Calculated properties

Q: What does DFT-HSE06 give for N_O with added H near the a-HfO2/a-InGa3Zn2O8 interface (6.4 angstroms inside the InGa3Zn2O8 (amorphous) from interface 1) (remark: one site in one model; shallow levels aren't counted; the passivant doesn't stay bonded at the defect; includes a wider rearrangement of the stack; its depth differs with its charge)?
A: The most stable defect charge state with the Fermi energy at the amorphous InGa3Zn2O8 valence-band edge is 2 e and the stable charge q with the Fermi energy at the amorphous InGa3Zn2O8 conduction-band edge is 0.00 e.

Q: What does TASK give for a-Al2O3/a-InGa3Zn2O8 interface with a nearby oxygen vacancy (4.0 Å from interface 1 in a-InGa3Zn2O8, coordinated by 2 Ga and 1 In) (remark: one site in one model; shallow levels aren't counted; a nearby site is lower; a lower state of another sort isn't counted; a lower structure may be missing)?
A: The most stable defect charge state with the Fermi energy at the amorphous InGa3Zn2O8 valence-band edge is 2 e and the stable charge q with the Fermi energy at the amorphous InGa3Zn2O8 conduction-band edge is 0.00 e.